Crystal & System & Functional & Remark & Minimum bond distance r_min(O–Al) [Å] & d_max(O–Al) [Å] \\
\hline
amorphous Al2O3 with 7.2 F per nm² & surface O atom (bonded to 3 Al; 3.7 Å below the adsorbate-free surface's top heavy atom) beside intact adsorbed AlMe2(OiPr), coverage 0.90 per nm² & r2SCAN+rVV10 & one small patch, and a learned potential made the glass; the surface is metastable, as it has a lower form; a bond of the surface opens & 1.78 & 1.86 \\